DFT results

AuAl in P6̄m2, #187, indium substituting for aluminum, x_In = 8.33% / GGA-PBEsol / density of states within about 0.4 eV of the Fermi energy 0.274 states/eV per atom
LaZn₂As₂, (101̄1) slab, thickness t ≈ 10 Å (ordered-cell indices), Mg substitution at the outermost Zn sites / WC / workfunction 2.54 eV
TiTaMo2 in P4mm, (110) surface, 6.7 Å film / HISS / density of states within about 0.2 eV of the Fermi energy 0.842 states/eV per atom
Zr₂TiRuN₄ in P2₁/m, #11, neutral missing nitrogen atom (next to 3 Ti and 3 Zr), cell size N_atoms = 32 / r²SCAN / mean outward relaxation of the nearest neighbours around the defect 0.068 Å / maximum atomic displacement in the host lattice 0.175 Å
SnHgSe₂ in R3m, #160 / SevenNet-l3i5+D3(BJ) (machine-learned potential) (remark: without LO-TO splitting) / highest phonon wavenumber at q = 0 (without LO–TO splitting) 187 1/cm
SrSn2Te3 in P-3m1 / GGA-PBEsol / c13 33.48 GPa / c33 64.68 GPa / c44 40.59 GPa / Poisson's ratio (Hill) 0.254 / longitudinal sound speed in the polycrystalline material 3.578 km/s / polycrystalline shear wave velocity 2.055 km/s
SrPdIn in P6̄m2, #187 / GGA-PBEsol / density of states within about 0.4 eV of the Fermi energy 0.631 states/eV per atom
TiCoAl4 in Amm2 / r²SCAN / density of states within about 0.4 eV of the Fermi energy 0.532 states/eV per atom
MoAl₅ in P6₃22, #182, titanium substituting for aluminum (site 3 of 3), 1 out of 30 / r²SCAN / unit-cell parameter a 4.885 Å / unit-cell edge length c 8.837 Å / mean dopant-site bond length (CN = 12) 2.789 Å / volume change per atom 0.375 %
LiCd₂GaSe₄ in I4̄, #82, zinc substituting for lithium, 1 out of 4 / r²SCAN / substitution energy 2.22 eV
HfZr2Ti3N6 in P2/m, C substituting for N (next to 4 Ti and 2 Zr), 1 in 12 / rev-vdW-DF2 (remark: doubtful: it includes the strain energy of another functional's geometry) / substitution energy 1.70 eV
GaAl3As4 in P3m1, neutral Al-on-As antisite (site 4 of 4), 32-atom cell, from the pure elements / MACE-MPA-0 (machine-learned potential) / E_form 2.49 eV